{"formula": "GeO2Sn", "sg": "#36", "xc": "HSE06@PBE", "calculated lowest direct bandgap [eV]": 2.906}
{"formula": "N2NbTa", "sg": "#156", "case": "under uniaxial strain of -1% in the [11-20] direction", "xc": "PET-MAD-S 1.6 (machine-learned potential)", "volume per atom [Å³ per atom]": 10.6}